Computed values

We ran r2SCAN on Y$_{2}$CdCu [No. 123] and found that its density of states within about 0.2 eV of the Fermi energy is 0.683 states/eV per atom, its mean carrier speed at the Fermi energy is 3.744 10⁵ m/s, its direction-averaged ω$_{p}$ is 3.976 eV, its ω$_{p}$ (basal plane) is 3.808 eV, its ω$_{p}$ ∥ c is 4.294 eV and its orientation-averaged ρλ product is 15.00 10⁻¹⁶ Ω m².